First-principles data

Formula & Symmetry & System & Method & Remark & Result \\
\hline
Zn$_{2}$CdCaO$_{4}$ & Amm2 & +3% biaxial strain in the (010) plane & vdW-DF-C09 & - & conduction-band effective mass 0.19 m₀ \\
Mg3SeTe2 & C2/m & - & PET-MAD-S 1.6 (machine-learned potential) & - & volume 24.3 A^3/atom \\
TaNbN2 & Pmm2 & +2% biaxial strain in the (001) plane & DFT (PBE) & - & N(E) within ~0.2 eV of E$_{F}$ 0.048 states/eV per atom; strain energy 19.27 meV atom⁻¹; mean in-plane normal stress in the tension-positive convention 13.69 GPa \\
HfWN2 & P-6m2 & - & DFT (PBE) & - & a 2.966 Å; c-axis lattice parameter 5.753 Å; ρ$_{calc}$ 14.79 g/cm³; ⟨d$_{NN}$⟩ 2.195 Å; min. N–1NN distance 2.152 Å; longest N–neighbour distance in the first coordination sphere 2.608 Å \\
ZnSnSSe & - & atomically thin sheet & DFT (PBE) & - & formation enthalpy -0.38 eV atom⁻¹ \\
AgRbO & I4/mmm & -1.5% biaxial strain in the (001) plane & r2SCAN meta-GGA & - & conduction-band effective mass 0.57 m₀ \\
Pt$_{6}$HfSi$_{6}$ & P6/mmm & - & TPSS & doubtful & N(E) within ~0.4 eV of E$_{F}$ 0.457 states/eV per atom \\
D019 Fe3Sn & P63/mmc & spins alternating (0001) planes & MS2 & - & calculated E$_{gap}$ 0.00 eV \\